First-principles data

Formula  Symmetry  Functional  Bare conduction-electron plasma energy Ep [eV]  Minimum unscreened ħω_p over polarizations [eV]  Lowest plasmon energy [eV]  Plasmonic FOM (−Re ε/Im ε) at 633 nm  Fraction of incident sunlight absorbed by an opaque specimen [%]  Daylight transmission at 10 nm thickness [%]
CaIr2Zn5  Immm  DFT (r2SCAN)  4.87  4.79  12.08  0.22  37  25